crystal	space group	system	functional	remark	result
UBi2O6	P-3m1, No. 164	(0001) biaxial strain, ε = +1%	DFT (PBEsol)	-	calculated direct gap E_g,dir 1.638 eV
Au3Cu	Pmmn, No. 59	-	EAM (force field)	-	Voigt–Reuss–Hill shear modulus 33.10 GPa; modulus of elasticity (Hill average) 92.60 GPa; Poisson's ratio (Hill) 0.399; speed of sound (longitudinal, polycrystalline) 3.379 km/s; transverse sound velocity v_t of the polycrystalline aggregate 1.386 km/s; Debye temperature (elastic) 186.2 K
CdTa2O6	P42/mnm, No. 136	same cell size and shape as ZnTa2O6	r2SCAN meta-GGA	-	calculated direct gap E_g,dir 3.534 eV
TaWMo2S8	Cm, No. 8	-3.6% biaxial strain parallel to (100), zero out-of-plane strain	MS1	-	calculated band gap 0.00 eV
C15 LaFe2	Fd-3m	-	SevenNet-l3i5 (machine-learned potential)	-	speed of sound (longitudinal, polycrystalline) 3.918 km/s; transverse sound velocity v_t of the polycrystalline aggregate 1.427 km/s; Debye temperature (elastic) 186.5 K
Pt2CuAgGa4	Pm	-	DFT (PBEsol)	without LO-TO splitting	highest optical phonon frequency at Γ 241 cm⁻¹
Ca2LaScCu2Se6	Pm	-	r2SCAN meta-GGA	-	formation energy -1.68 eV per atom
WMoIrCu	Pmm2, No. 25	+1% strain applied along the [010] axis	r2SCAN meta-GGA	-	lattice constant a 2.724 Å; unit-cell parameter b 4.417 Å; c-axis length 4.794 Å; crystal density 15.42 g/cm3; mean nearest-neighbour distance 2.698 Å; shortest Mo nearest-neighbour distance 2.686 Å